First-principles data

According to r2SCAN+rVV10, the (101̄4) face of PbSnTe₂ (lead tin telluride) (No. 160) (Te termination above Pb, from the bulk band edges) has an electron affinity of 3.70 eV.
According to r2SCAN, Y2IrO6 (P21/c) has a nearest neighbours (Ir–O) of 1.91 Å and a nearest neighbours (Y–O) of 2.24 Å.
At the HSE06 level, a substitutional Ba impurity at the Cs site in Cs₃Pr₂PmS₆ (cesium praseodymium promethium sulfide) (No. 12) (Wyckoff site 4g, x = 0, y = 0.33, z = 0) (remark: 4f levels left out) shows a transition level above valence band (+1/0) of 2.96 eV and a transition level below conduction band (+1/0) of 0.04 eV.
At the r2SCAN+rVV10 with HSE06 band edges level, a substitutional Mg impurity at the Ga site in GaAlTe₃ (gallium aluminum telluride) (No. 9) (in the growth limit that most favours this defect) shows a formation energy with Fermi level in mid gap of 0.36 eV.
At the r2SCAN level, the (101) surface of Hf2ON2 (I4/mmm) (ending in N over Hf) shows an outer atoms move out from slab middle (N) of -0.02 Å.
At the HSE06 level, Cs₂GeCl₆(111) (No. 225) (Cs termination above 3 Cl, from the bulk band edges) shows an ionization potential of 7.41 eV.
According to r2SCAN, a chemically disordered alloy of PbₓIr₁₋ₓO₂ (x = 0.25) (No. 136) has a mixing energy of 46.5 meV/atom, an interaction parameter of 0.744 eV per shared site, a net spin moment of 0.02 μB/atom, a density of 11.01 g/cm³ and a volume above Vegard's law of 0.3 %.
According to r2SCAN with HSE06 band edges, C in an interstitial position in Dy₂O₃ (dysprosium oxide) (No. 206) has an emission width at 300 K (hole capture at charge +1) of 0.79 eV.
At the r2SCAN+rVV10 with HSE06 band edges level, Ba₂SiSe₄ (No. 11) shows a n type limit below conduction band of 0.88 eV.
According to r2SCAN with HSE06 band edges, a Sc-on-Ta antisite defect in wolframite-type ScTaO₄ (No. 13) (remark: further charges may be stable) has an emission width at 300 K (electron capture at charge -1) of 0.68 eV.
At the r2SCAN level, beta-BiAsO₄(101) (Bi termination above O) shows an outer atoms move out from slab middle (Bi) of -0.21 Å.
According to r2SCAN, a random alloy of In0.933Sc0.067N (P63mc) has a mixing energy of 13.9 meV/atom, an interaction parameter of 0.447 eV per shared site, a density of 6.65 g/cm³ and a volume above Vegard's law of 0.3 %.
According to r2SCAN with HSE06 band edges, a substitutional Pr impurity at the Sr site in Sr₃Al₂P₄ (strontium aluminum phosphide) (No. 15) (site multiplicity 4, Wyckoff letter e, coordinates 0 0.1 0.25) (remark: further charges may be stable) has a unpaired electrons outside 4f shells (charge +1) of 0.00 and a unpaired electrons outside 4f shells (charge 0) of 1.
According to DD-RSH-CAM, a P vacancy in Cd₂SnGeP₄ (No. 82) has a transition level above valence band (+1/0) of 0.64 eV, a transition level below conduction band (+1/0) of 0.78 eV, a transition level above valence band (0/-1) of 0.90 eV and a transition level below conduction band (0/-1) of 0.53 eV.
According to HSE06, a random alloy of Ag3As0.25P0.75O4 (P-43n) (remark: The cell didn't keep the structure that is given, since the atoms of one kind of site moved 0.28 Å together, so its values are those of a distorted form) has a computed band gap of 1.85 eV.
At the r2SCAN level, the (101) surface of Ga2GeS (I-42d) (ending in half a plane of Ga over Ge, Ga and Ge, from the bulk band edges) shows an ionization potential of 4.97 eV.